Calculations on N₂ScTi (P4/mmm) with r²SCAN yield a mass density of 4.85 g/cm^3, an energy relative to competing phases of 37 meV/atom, a cohesive energy per atom of 6.60 eV atom⁻¹ and an electronic DOS g(E_F) of 0.28 per eV per atom.
With r²SCAN, we obtain for HfN₄Zn₄ (R3̄m) a mass density of 7.36 g/cm^3, an energy relative to competing phases of 133 meV/atom, a cohesive energy per atom of 3.89 eV atom⁻¹ and an electronic DOS g(E_F) of 0.18 per eV per atom.
With r²SCAN, we obtain for Fe5Ni5Si6 (Amm2) a net magnetization of 0.0 μB per atom.
Calculations on Hf3W2Tc4Zn (R3m) with r²SCAN yield a mean atomic volume of 17 Å³/atom.
With r²SCAN, we obtain for B₂MnOs₂ (P3̄m1) an E_f of -0.2 eV atom⁻¹.
With r²SCAN, we obtain for Li₂₃PdTe₁₂ (P4̄m2) a mean atomic volume of 23 Å³/atom.
With HSE, we obtain for (C₆H₁₆O₃N₂)Cl₂·H₂O (P1) a computed minimum vertical gap between the valence and conduction bands of 6.53 eV.
With r2SCAN+rVV10, we obtain for the (201) surface of CaY2S4 (Cmmm) a VBM depth below vacuum of 5.4 eV.